DFT results

| crystal | symmetry | case | functional | surface energy [J/m²] |
|---|---|---|---|---|
| Y3PdAl3Si2(10-10) | P-62m | 17.8-Å-thick slab | DFT-PBEsol | 1.38 |